Simulation summary

DD-r²SCAN gives Cl on C's site next to vanadium (V, which isn't a vacancy) on Si's site in 4H-SiC (P63mc) (in its lowest form at each charge) (remark: not checked against measurements) an algebraically smallest eigenvalue of P$_{ij}$, the elastic dipole tensor, in the +3 charge state with E$_F$ at the valence-band edge (positive if the crystal expands) of -0.1 eV, a second-largest principal value of the elastic dipole tensor P$_{ij}$ at q = +3 with the Fermi level at the valence band edge (positive sign for expansion) of 27.4 eV and a largest principal value of the elastic dipole tensor in charge state +3 with the Fermi level at the VBM (positive for lattice expansion) of 28.0 eV.

DD-r²SCAN predicts that Ge replacing Ga neighboring Be replacing Ga in β-Ga$_2$O$_3$ (lowest-energy configuration for each charge state) (remark: not checked against measurements) has a minimum principal component of the elastic dipole tensor for q = 0 (positive = expansive) of -12.5 eV, an intermediate eigenvalue of the elastic dipole tensor in charge state 0 (positive for lattice expansion) of -11.8 eV and a maximum eigenvalue of the elastic dipole tensor P$_{ij}$ for q = 0 (positive = expansive) of -8.3 eV.